Computed values

Ba2Al2S5 (C2/c) was studied in r2SCAN+rVV10, where its elastic constant (C46) equals 4.4 GPa.

Sc2ZnGa2 (C2/m) was studied in r2SCAN meta-GGA, where its elastic constant (C44) equals 72.2 GPa, its elastic constant (C55) equals 59.0 GPa, its elastic constant (C66) equals 62.8 GPa, its elastic constant (C15) equals 9.4 GPa, its elastic constant (C25) equals 0.0 GPa and its elastic constant (C35) equals 3.9 GPa.

melilite-type Sr2CoGe2O7 was studied in r2SCAN+U, where its elastic constant (C11) equals 131 GPa, its elastic constant (C12) equals 74.2 GPa, its elastic constant (C13) equals 53.8 GPa, its elastic constant (C33) equals 139 GPa, its elastic constant (C44) equals 30.4 GPa and its elastic constant (C66) equals 44.1 GPa.

Y6Si2PSe3 (C2/m) was studied in r2SCAN meta-GGA, where its elastic constant (C46) equals -7.6 GPa.

Within r2SCAN+U, V2P5O16 (P2/c) is found to have an elastic constant (C46) of 5.3 GPa.

Mg4GaBi2 (P1) was studied in r2SCAN meta-GGA, where its elastic constant (C11) equals 67.9 GPa, its elastic constant (C12) equals 26.3 GPa, its elastic constant (C13) equals 30.2 GPa, its elastic constant (C22) equals 61.4 GPa, its elastic constant (C23) equals 25.6 GPa and its elastic constant (C33) equals 38.2 GPa.

TiRhZnAl (F-43m) was studied in r2SCAN meta-GGA, where its elastic constant (C11) equals 189 GPa, its elastic constant (C12) equals 156 GPa and its elastic constant (C44) equals 106 GPa.

CrMnB3 (Cmcm) was studied in r2SCAN meta-GGA, where its elastic constant (C44) equals 236 GPa, its elastic constant (C55) equals 185 GPa and its elastic constant (C66) equals 177 GPa.

Within r2SCAN meta-GGA, LaMgZnGe2 (I-4m2) is found to have an elastic constant (C11) of 137 GPa, an elastic constant (C12) of 39.2 GPa, an elastic constant (C13) of 45.9 GPa, an elastic constant (C33) of 105 GPa, an elastic constant (C44) of 28.9 GPa and an elastic constant (C66) of 46.7 GPa.

Y4RuRh (C2/c) was studied in r2SCAN meta-GGA, where its elastic constant (C44) equals 16.3 GPa, its elastic constant (C55) equals 29.3 GPa, its elastic constant (C66) equals 8.0 GPa, its elastic constant (C15) equals 1.6 GPa, its elastic constant (C25) equals 9.8 GPa and its elastic constant (C35) equals -1.7 GPa.

La3AuS6 (P-1) was studied in r2SCAN+rVV10, where its elastic constant (C11) equals 88.0 GPa, its elastic constant (C12) equals 53.3 GPa, its elastic constant (C13) equals 56.2 GPa, its elastic constant (C22) equals 132 GPa, its elastic constant (C23) equals 34.4 GPa and its elastic constant (C33) equals 69.4 GPa.

Within r2SCAN+rVV10, C4H7CdN3O6S (P-1) is found to have an elastic constant (C11) of 52.0 GPa, an elastic constant (C12) of 19.5 GPa, an elastic constant (C13) of 20.3 GPa, an elastic constant (C22) of 38.5 GPa, an elastic constant (C23) of 22.1 GPa and an elastic constant (C33) of 35.8 GPa.

YAgZnF6 (P-31c) was studied in r2SCAN meta-GGA, where its elastic constant (C11) equals 104 GPa, its elastic constant (C12) equals 70.8 GPa, its elastic constant (C13) equals 37.5 GPa, its elastic constant (C33) equals 37.4 GPa, its elastic constant (C44) equals 11.8 GPa and its elastic constant (C15) equals 4.0 GPa.

Within r2SCAN meta-GGA, K3PaF8 (I4/mmm) is found to have an elastic constant (C11) of 58.0 GPa, an elastic constant (C12) of 27.1 GPa, an elastic constant (C13) of 24.6 GPa, an elastic constant (C33) of 64.6 GPa, an elastic constant (C44) of 20.0 GPa and an elastic constant (C66) of 21.1 GPa.

Ba5Cd2Sb4O2 (C2/m) was studied in r2SCAN+rVV10, where its elastic constant (C11) equals 73.3 GPa, its elastic constant (C12) equals 33.8 GPa, its elastic constant (C13) equals 19.7 GPa, its elastic constant (C22) equals 87.8 GPa, its elastic constant (C23) equals 40.2 GPa and its elastic constant (C33) equals 66.1 GPa.

Co2RhSi2 (P4/mbm) was studied in r2SCAN meta-GGA, where its elastic constant (C11) equals 376 GPa, its elastic constant (C12) equals 208 GPa, its elastic constant (C13) equals 153 GPa, its elastic constant (C33) equals 372 GPa, its elastic constant (C44) equals 111 GPa and its elastic constant (C66) equals 108 GPa.

LaNi2Ga3 (Cmcm) was studied in r2SCAN meta-GGA, where its elastic constant (C11) equals 158 GPa, its elastic constant (C12) equals 83.6 GPa, its elastic constant (C13) equals 68.1 GPa, its elastic constant (C22) equals 189 GPa, its elastic constant (C23) equals 73.1 GPa and its elastic constant (C33) equals 195 GPa.

Al2Si4O10(O2) (P-1) was studied in r2SCAN+rVV10, where its elastic constant (C44) equals 28.3 GPa, its elastic constant (C55) equals 14.5 GPa, its elastic constant (C66) equals 76.0 GPa, its elastic constant (C14) equals -2.0 GPa, its elastic constant (C15) equals 4.3 GPa and its elastic constant (C16) equals 6.6 GPa.

Tb3Tl5 (Cmcm) was studied in r2SCAN meta-GGA, where its elastic constant (C11) equals 95.5 GPa, its elastic constant (C12) equals 54.1 GPa, its elastic constant (C13) equals 43.8 GPa, its elastic constant (C22) equals 94.0 GPa, its elastic constant (C23) equals 36.5 GPa and its elastic constant (C33) equals 99.1 GPa.

α-Zn3(PO4)2 was studied in r2SCAN meta-GGA, where its elastic constant (C46) equals -8.9 GPa.

Y2RhSi2 (C2/m) was studied in r2SCAN meta-GGA, where its elastic constant (C44) equals 81.6 GPa, its elastic constant (C55) equals 64.2 GPa, its elastic constant (C66) equals 85.9 GPa, its elastic constant (C15) equals -9.1 GPa, its elastic constant (C25) equals 1.0 GPa and its elastic constant (C35) equals 1.7 GPa.

Within r2SCAN+rVV10, MgGaAlTe3Se (P1) is found to have an elastic constant (C24) of 2.9 GPa, an elastic constant (C25) of 0.5 GPa, an elastic constant (C26) of 1.6 GPa, an elastic constant (C34) of 2.6 GPa, an elastic constant (C35) of -2.8 GPa and an elastic constant (C36) of 0.1 GPa.

Within r2SCAN meta-GGA, Sr2ZnZrS5 (Cmc21) is found to have an elastic constant (C44) of 27.6 GPa, an elastic constant (C55) of 35.7 GPa and an elastic constant (C66) of 34.8 GPa.

C6H7Cl2N (P-1) was studied in r2SCAN+rVV10, where its elastic constant (C45) equals 0.1 GPa, its elastic constant (C46) equals -0.9 GPa and its elastic constant (C56) equals -2.1 GPa.